r²SCAN run on Mn₃Co₄Ge₆ [No. 35], (010) face finished: surface energy σ = 1.45 J m⁻²
r²SCAN run on Y16Al15VO48 [P-1], (011) surface finished: surface energy σ = 1.69 J m⁻²
r²SCAN run on Ta₂MnOs [No. 225], (331) face finished: surface energy σ = 2.74 J m⁻²
r²SCAN run on Mg₂Si₂AsP₃ [No. 5], (301̄) face finished: surface energy σ = 0.86 J m⁻²
r²SCAN run on HfZrO [No. 156], (011̄2) face finished: surface energy σ = 1.69 J m⁻²
r2SCAN+U run on LiLa₃MnO₇ [No. 11], (001) face finished: surface energy σ = 0.98 J m⁻²
r²SCAN run on YCo₂B₂ [No. 139], (001) face, nonmagnetic calculation finished: surface energy σ = 2.02 J m⁻²
r²SCAN run on Sr₃CaSi₂O₈ [No. 15], (001) face finished: surface energy σ = 1.06 J m⁻²
r²SCAN run on Ca₅Ge₃ [No. 140], (001) face finished: surface energy σ = 0.89 J m⁻²
r2SCAN+rVV10 run on Zn₃Mo₂O₉ [No. 11], (101) face finished: surface energy σ = 0.56 J m⁻²
r²SCAN run on Ag8Zn3Sc4ZrF28 [P1], (11-1) surface (remark: perhaps lowered by a distortion) finished: surface energy σ = 0.44 J m⁻²
r²SCAN run on PrRu₄As₁₂ [No. 204], (100) face finished: surface energy σ = 1.11 J m⁻²